First-principles data

Within LDA, Sr2GeO2S2 (C2/m) (remark: doubtful) is found to have a hole mass (harmonic mean over directions) of 1.086 m_e.

Within r²SCAN, N5O2Ta2Y3 (I4/mmm, no. 139) (pressure: 15 GPa) is found to have a hole mass (harmonic mean over directions) of 0.238 m_e.